Simulation summary

[the bands' velocities (r2SCAN, with PBEsol's spin-orbit correction)] ScIrSb in F-43m, spin-orbit: if heavy: ωp (r2SCAN + SOC correction, if any) = 4.11 eV
[r2SCAN] PbSc2Te3Se in Pnma: shear modulus = 25 GPa, Young modulus = 65 GPa
[r2SCAN] Na3HTe in Pnma: magnetic moment = 0.00 Bohr magnetons per atom
[r2SCAN+U] KCuFe(PO4)2 in P2_1/c: D_calc = 3.57 g/cc, E_compound − E_competing phases = -11 meV atom⁻¹
[r2SCAN] Zr4P3Te in P-6m2: volume per atom = 20.1 Å3/atom
[r2SCAN] Ni5Al6O14 in C2/m: magnetic moment = 0.00 Bohr magnetons per atom
[PBEsol] NiTeSe in Pnma: formation energy from the elements = -0.30 eV per atom
[r2SCAN] MgZrH4 in R3m: volume per atom = 8.9 Å3/atom
[Boltzmann equation in the hybrid HSE06] CuBe2BS4 in I-4, temperature: 300: HSE06-BTE ⟨κl⟩ at 300 K = 23.00 W m⁻¹ K⁻¹, smallest principal value of the HSE06 BTE lattice thermal conductivity tensor at 300 K = 21.40 W m⁻¹ K⁻¹, ratio of κL along the most conductive direction to that along the least conductive at 300 K (Boltzmann transport, HSE06) = 1.11, mean relative phonon linewidth at 300 K (BTE, HSE06) = 0.76 %, off-diagonal fraction κOD/κL at 300 K from phonon Boltzmann transport at the HSE06 level = 0.58 %
[r2SCAN] Mn5FeBi6 in R-3: D_calc = 9.21 g/cc, E_compound − E_competing phases = 69 meV atom⁻¹, crystal binding energy relative to isolated atoms = 2.84 eV per atom, density of states at the Fermi energy = 0.42 per eV per atom
[r2SCAN+U] ZnNi4O8 in P6_3mc: highest magnetic moment on any atom = 1.52 μ_B, Js = 0.19 T, min(E_non-FM) − EFM = 7.1 meV per magnetic atom
[r2SCAN+rVV10] LiW2O4Br5 in P-1: shear modulus = 9 GPa, Young modulus = 23 GPa